Computed values

formula  system  functional  remark  As–O separation at the saddle point for the bond that forms [Å]  H–Si separation at the saddle point for the bond that forms [Å]  d_TS(As–H) of the bond cleaved in the reaction [Å]  d_TS(O–Si) of the bond cleaved in the reaction [Å]  lower bound on the saddle-point imaginary frequency [cm-1]
dried non-crystalline SiO2 featuring exposed, strained Si sites and free OH groups at an areal density of 1.4 nm⁻²  reaction AsH3 → AsH2* + H* (opening one of the surface's Si-O bonds), 1.45 nm² surface unit cell  r2SCAN+rVV10  one patch of a glass that a learned potential made; the slab has a lower form  2.21  1.57  1.88  1.89  370